Calculations on tetragonal HgBeS2 (P-4m2) with DFT (r2SCAN) yield a hole effective mass in the ab plane of 0.78 mₑ and a hole effective mass along [001] of 0.70 mₑ.
Calculations on monoclinic CaCuF5 (P2_1/c) with DFT (r2SCAN) yield a mean atomic volume of 13.5 Å³/atom.
With r2SCAN+U, we obtain for Sr12Co10O27 (P1) a formation energy relative to the convex hull of 12 meV/atom and a crystal density of 5.28 g/cm^3.
With DFT (r2SCAN), we obtain for hexagonal NdCuAl (P-62m) a real part of the relative permittivity at 633 nm of 0.62 and an imaginary relative permittivity (2nk) at 633 nm of 23.
Calculations on hexagonal GeSb4Te7 (P-3m1) with GW (G₀W₀@r2SCAN) yield a calculated minimum direct energy gap of 0.59 eV, a Z(VBM) of 0.76 and a renormalisation factor Z at the conduction-band minimum of 0.76.
Calculations on orthorhombic RbHgPuSe3 (Cmcm) with r2SCAN+rVV10 yield a shortest Hg–Se bond length of 2.60 Å, a shortest Pu–Se bond length of 2.95 Å and a shortest Rb–Se bond length of 3.43 Å.
With r2SCAN+rVV10, we obtain for orthorhombic CsCaInSe3 (Cmcm) a formation energy relative to the convex hull of 48 meV/atom, a cohesive energy of 3.79 eV atom⁻¹ and a crystal density of 4.47 g/cm^3.
Calculations on triclinic Na2AgPbCl8 (P-1) with r2SCAN+rVV10 yield a magnetization M of 0.00 μB per atom.
Calculations on triclinic C8HCsN4O2 (P-1) with r2SCAN+rVV10 yield an abs(C_Q) for H of 0.185 MHz and a highest H NQR frequency of 0.148 MHz.
Calculations on monoclinic CeAsO3 (P2_1/c) with r2SCAN+U yield a conduction-band effective mass of 50.00 mₑ.
Calculations on monoclinic Cs3GdO3 (C2/m) with r2SCAN+rVV10 yield a conduction-band effective mass of 0.57 mₑ.
With DFT (r2SCAN), we obtain for tetragonal Y5InGa2 (I4/mcm) a mean atomic volume of 27.0 Å³/atom.
Calculations on monoclinic ordered FeTe0.5S1.5 (Pm) with DFT (r2SCAN) yield a bulk modulus of 59 GPa.
Calculations on hexagonal BaMgZn (P-62m) with DFT (r2SCAN) yield a magnetization M of 0.00 μB per atom.
With DFT (r2SCAN), we obtain for tetragonal Sr2Au4Ge3Bi (P-4m2) a mean atomic volume of 23.2 Å³/atom.
With DFT (r2SCAN), we obtain for TiAu3Al (Pm-3m) a DOS at E_F of 0.59 per eV per atom.
With DFT (r2SCAN), we obtain for triclinic MnPF (P-1) a C11 of 104 GPa, a C12 of 53.3 GPa, a C13 of 46.9 GPa, a C22 of 88.6 GPa, a C23 of 43.7 GPa and a C33 of 72.8 GPa.
Calculations on monoclinic La8Ga2Si (C2/m) with DFT (r2SCAN) yield an unscreened Drude plasma energy of 2.15 eV, a minimum unscreened plasma energy over polarizations of 2.02 eV, a lowest plasmon frequency of 11.75 eV, a quasi-static Q_LSPR (−ε_1/ε_2) at 633 nm of 0.26, a solar absorptance of an opaque sample of 36 % and a T_lum (film thickness 10 nm) of 19 %.
With DFT (r2SCAN), we obtain for tetragonal Sr2NiIr3Sb4 (P-4m2) a shortest Ir–Sb bond length of 2.63 Å, a shortest Ni–Sb bond length of 2.63 Å and a shortest Sr–Ni bond length of 3.44 Å.
Calculations on CaYAgS3 (Cmcm) with DFT (r2SCAN) yield a mean atomic volume of 22.0 Å³/atom.
With DFT (r2SCAN), we obtain for monoclinic Am5Ta2O12 (C2/m) a mean atomic volume of 14.8 Å³/atom.
With DFT (r2SCAN), we obtain for hexagonal Ti2NiAl3 (P6_3/mmc) an abs(C_Q) for Ni of 4.30 MHz, a highest Ni NQR frequency of 2.15 MHz, a principal component of the electric field gradient at the aluminum site of -0.94 ×10²¹ V/m², an EFG asymmetry parameter η at the Al site of 0.44, an abs(C_Q) for Al of 3.35 MHz and a highest Al NQR frequency of 0.970 MHz.
With hybrid DFT (HSE06), we obtain for monoclinic LaRh4O8 (C2/m) a calculated minimum direct energy gap of 0.74 eV.
Calculations on triclinic CoSnF4 (P-1) with r2SCAN+U yield a per-atom electron population of the occupied Co(3d) states of 7.1, a Co 3d-band center vs. VBM (occupied states) of -2.48 eV, a per-atom electron population of the occupied Sn(5s) states of 1.7, a Sn 5s-band center vs. VBM (occupied states) of -3.51 eV, a per-atom electron population of the occupied Sn(5p) states of 0.8 and a Sn 5p-band center vs. VBM (occupied states) of -4.02 eV.